Computed values

crystal; symmetry; system; method; result
ordered W0.5Mo0.5Al5; P312, no. 149; Zn substituting for Al (site 2 of 5), 1 of 30 replaced; DFT (r2SCAN); density of states within about 0.4 eV of the Fermi level 0.188 states/eV per atom
Lu3ScS4; Pm-3m, no. 221; -; DFT (r2SCAN); density of states within about 0.4 eV of the Fermi level 0.467 states/eV per atom
PtNi3Al4; C2/m, no. 12; Pb substituting for Pt, 1 of 4 replaced; DFT (PBEsol); density of states within about 0.4 eV of the Fermi level 0.351 states/eV per atom
W3MoTe3Se5; Pm, no. 6; -; DFT-LDA; density of states within about 0.4 eV of the Fermi level 0.288 states/eV per atom
CoCuAl2; P4/mmm, no. 123; -; DFT (PBEsol); "density of states within about 0.4 eV of the Fermi level 0.433 states/eV per atom; spin polarisation near the Fermi level 0.19 %; largest spin moment on one atom 0.167 μB"
TaSi2; P3_212, no. 153; neutral O interstitial, calculated in a cell of 27 atoms; DFT (PBEsol); density of states within about 0.4 eV of the Fermi level 0.286 states/eV per atom
Ta2Nb2As3P; P1; -; LAK; density of states within about 0.4 eV of the Fermi level 0.190 states/eV per atom
Hf5ZrC6; C2/m, no. 12; neutral Hf-site vacancy (site 1 of 3), calculated in a cell of 24 atoms; optB88-vdW; density of states within about 0.4 eV of the Fermi level 0.324 states/eV per atom